Computed values

TaNb₂Ge₂ (tantalum niobium germanide) in P4/mbm by MS0 (remark: doubtful: it includes the strain energy of another functional's geometry) => energy of formation -0.5 eV per atom